Relaxed structures from a DFT study of these cases, among others:
- the reaction MgI* + F* + HI(g) → MgI2* + HF(g) at a top Mg atom (originally bonded to 5 F) on MgF2(110)
- the reaction MgI2* → Mg vacancy + MgI2(g) at a top Mg atom (originally bonded to 5 F) on MgF2(110)
- the reaction Mg* + 2 F* → Mg vacancy + MgF2(g) at a top Mg atom (originally bonded to 5 F) on MgF2(110)
- the reaction Mg* + 2 F* + 2 HI(g) → Mg vacancy + MgI2(g) + 2 HF(g) at a top Mg atom (originally bonded to 5 F) on MgF2(110)
- the vacancy left by removing a top Mg atom (originally bonded to 5 F) and 2 F on MgF2(110)
- the etch reaction MgF2(s) + 2 HI(g) → MgI2(g) + 2 HF(g) of bulk MgF2 (P42/mnm)
- the reaction MgI* + F* + SiI4(g) → MgI2* + SiFI3(g) at a top Mg atom (originally bonded to 5 F) on MgF2(110)
- the reaction Mg* + 2 F* + 2 SiI4(g) → Mg vacancy + MgI2(g) + 2 SiFI3(g) at a top Mg atom (originally bonded to 5 F) on MgF2(110)

They can include metastable forms and reference structures, such as a clean host or a free molecule. Learned potentials proposed many of the starting structures, and made any amorphous part.

A slab (F94I2Mg48), relaxed in r2SCAN+rVV10 with the first 40 atoms held:
144
Lattice="13.0206 0 0 6.5103 12.1487 0 0 0 30" pbc="T T F"
F 0.002 -0.001 6
F 6.512 -0.001 6
F 6.512 3.036 6
F 13.023 3.036 6
F 6.512 6.074 6
F 13.022 6.073 6
F 6.512 9.111 6
F 13.022 9.111 6
Mg 6.51 1.518 7.135
Mg 13.02 1.518 7.135
Mg 6.51 4.555 7.135
Mg 13.02 4.555 7.135
Mg 6.51 7.592 7.135
Mg 13.02 7.592 7.135
Mg 6.51 10.629 7.135
Mg 13.02 10.629 7.135
F 2.028 1.517 7.167
F 4.482 1.518 7.162
F 8.538 1.517 7.167
F 10.992 1.518 7.162
F 4.481 4.555 7.162
F 8.538 4.554 7.167
F 10.992 4.554 7.162
F 15.048 4.555 7.167
F 4.481 7.592 7.163
F 8.538 7.591 7.167
F 10.992 7.591 7.162
F 15.048 7.592 7.167
F 8.538 10.629 7.167
F 10.992 10.629 7.162
F 15.048 10.629 7.167
F 17.503 10.629 7.162
Mg 3.255 -0.001 7.346
Mg 9.765 -0.001 7.346
Mg 3.255 3.036 7.346
Mg 9.765 3.036 7.346
Mg 3.255 6.074 7.346
Mg 9.765 6.073 7.346
Mg 9.765 9.11 7.346
Mg 16.275 9.111 7.346
F 0.008 0.004 8.543
F 6.525 6.066 8.547
F 13.033 6.069 8.545
F 6.527 9.111 8.54
F 13.035 9.115 8.542
F 6.519 0.003 8.555
F 6.519 3.034 8.557
F 13.028 3.038 8.565
F 16.234 9.113 9.249
F 3.211 0.016 9.276
F 9.736 0.006 9.257
F 3.212 3.029 9.284
F 9.736 3.034 9.259
F 9.737 6.064 9.252
F 16.236 6.052 9.258
F 9.735 9.122 9.252
Mg 6.474 0.01 10.542
F 5.184 1.52 10.497
Mg 9.75 1.519 10.537
F 11.711 1.527 10.513
Mg 6.475 3.029 10.548
F 5.199 4.55 10.502
Mg 9.751 4.555 10.532
F 11.712 4.559 10.51
Mg 6.491 6.066 10.526
Mg 13.003 6.085 10.515
F 5.202 7.582 10.458
Mg 9.756 7.593 10.509
F 11.711 7.601 10.46
Mg 16.269 7.588 10.507
Mg 6.491 9.1 10.516
Mg 13.003 9.119 10.515
Mg 9.756 10.636 10.541
F 11.71 10.636 10.488
Mg 16.261 10.628 10.524
F 18.216 10.613 10.454
Mg 19.5 12.137 10.508
F 1.265 1.522 10.607
Mg 3.229 1.522 10.598
F 7.788 1.519 10.595
Mg 12.994 3.042 10.558
Mg 3.246 4.543 10.567
F 7.79 4.539 10.586
F 14.299 4.549 10.612
F 7.796 7.583 10.555
F 14.307 7.601 10.553
F 7.792 10.627 10.571
F 14.299 10.649 10.578
F 9.823 3.043 11.798
F 3.3 6.098 11.787
F 9.794 6.085 11.786
F 9.793 9.092 11.78
F 16.325 9.101 11.779
F 16.327 12.14 11.792
F 3.311 3.048 11.885
F 9.824 12.126 11.852
F 6.349 0.061 12.547
F 6.409 6.057 12.508
F 12.893 6.136 12.484
F 6.385 9.064 12.492
F 12.919 9.139 12.488
F 19.361 12.081 12.472
F 6.352 2.991 12.554
F 12.88 3.069 12.622
F 1.908 1.496 13.455
F 8.564 1.533 13.704
Mg 9.756 3.054 13.711
F 8.507 4.573 13.744
F 14.921 4.703 13.682
Mg 9.722 6.081 13.696
Mg 16.257 6.111 13.695
Mg 9.751 9.074 13.688
Mg 16.248 9.109 13.689
F 8.432 10.481 13.741
F 15.008 10.594 13.692
Mg 16.227 12.125 13.702
Mg 12.969 1.422 13.845
Mg 2.976 3.116 13.837
F 8.49 7.579 13.837
F 15.006 7.617 13.815
Mg 9.522 12.05 13.775
Mg 6.453 4.543 13.92
Mg 12.945 4.692 13.893
F 4.447 7.602 13.942
Mg 6.471 7.558 13.927
F 10.955 7.585 13.921
Mg 12.983 7.666 13.895
Mg 6.435 10.542 13.888
F 10.922 10.617 13.925
Mg 12.974 10.657 13.9
Mg 6.629 1.526 13.981
F 10.973 1.495 13.97
F 4.382 4.556 13.98
F 10.955 4.576 13.957
F 17.448 10.628 13.993
F 12.99 6.185 15.041
F 13.018 9.162 15.046
F 6.694 12.063 14.967
F 13.401 12.119 15.037
F 6.816 3.07 15.058
F 6.507 6.046 15.059
F 6.474 9.066 15.063
I 4.157 1.456 15.702
I 13.32 3.038 16.129
